rVV10 gives an isolated sheet of rhombohedral SbSeCl in R-3m, #166 (layer count 2) an electron affinity (EA) of 4.8 eV.

HSE predicts that the (0 0 1) facet of monoclinic CsZnI3 in C2/m, #12 (thickness t = 12.3 Å) has an electron affinity (EA) of 2.0 eV.

GGA-PBEsol predicts that an isolated sheet of SiBiTe3 has an electron affinity (EA) of 3.9 eV.

r2SCAN+D3(BJ) gives a sheet of alpha-MgCl2 in R-3m (1 layer) an electron affinity (EA) of 1.5 eV.

r2SCAN+SOC gives the (11-20) surface of CuIrS2 in R-3m (10.7 Å film) an electron affinity (EA) of 4.9 eV.

HISS predicts that a sheet of UO2F2 in R-3m (3 layers) has an electron affinity (EA) of 4.8 eV.

r²SCAN gives a neutral vacant S site (Va_S) (6-fold site) in a sheet of Sb2STe2 (40-site supercell) (remark: doubtful: the cells may differ in a second way, such as a distortion that only some of them made, so their differences needn't come from the stated change) an electron affinity (EA) of 4.5 eV.

HISS+SOC gives an isolated sheet of orthorhombic ZrSnS3Se in Pmn21, #31 (1-layer) (remark: doubtful) an electron affinity (EA) of 6.0 eV.

r²SCAN gives an isolated sheet of trigonal AsP in P3m1, #156 (1-layer) (remark: doubtful) an electron affinity (EA) of 4.2 eV.

PBEsol+SOC gives the (10-10) facet of trigonal Cs2LiCrBr6 in P-3m1, #164 (thickness t = 6.4 Å) an electron affinity (EA) of 3.6 eV.

r²SCAN gives the (1 0 1) facet of tetragonal Al2TeSe4 in I4/m, #87 (thickness t = 9.7 Å) an electron affinity (EA) of 4.2 eV.

HISS gives the (1 0 0) facet of monoclinic KAuBr3 in C2/m, #12 (thickness t = 10.8 Å) an electron affinity (EA) of 5.0 eV.